Q: What does HISS give for the (100) beta-ZrSi surface (11.2 Å slab)?
A: The density of electronic states g(E) within roughly 0.2 eV on either side of the Fermi level is 0.460 states/eV per atom.

Task: estimate the HSE06+D3 result for ordered PtS0.75Se1.25 [Pm].
Answer: computed smallest valence-to-conduction band gap at the same k-point 0.996 eV

Task: estimate the hybrid DFT (HSE06) result for Mn3ZnF8 [C222] (remark: not the ground state).
Answer: computed largest spacing between adjacent energy levels near the Fermi level 3.808 eV, computed HOMO-LUMO gap 3.808 eV and largest atomic spin magnetic moment 4.496 μB

Task: estimate the DFT (r2SCAN) result for the (11-20) ordered Na0.5Li0.5BeAs surface [P-3m1] (9.5 Å slab).
Answer: surface formation energy 0.66 J/m²

Q: What does SevenNet-0 (machine-learned potential) give for the (11-20) surface of LaRh2CoGa4 [R-3m] (6.2 Å film)?
A: The surface formation energy is 1.17 J/m².

Task: estimate the r2SCAN+SOC result for scandium at the titanium position (Sc_Ti) in Ti3Ir2Sn3 [P-62m] (1/9 substitution).
Answer: substitution energy E_sub -0.53 eV

Task: estimate the DFT (PBEsol) result for sodium at the europium position (Na_Eu) in EuHBr [P4/nmm] (12.5% Na substitution).
Answer: cell length a 4.040 Å, unit-cell parameter c 7.059 Å, mean distance between the dopant and its 4 nearest neighbours 2.458 Å and relative change in mean atomic volume -0.834 %

Q: What does PET-OMat-S (machine-learned potential) give for indium at the thallium position (In_Tl) in Tl2ZrBr6 [R-3] (1/8 substitution) (remark: doubtful: it includes the strain energy of another functional's geometry)?
A: The substitution energy E_sub is 0.28 eV.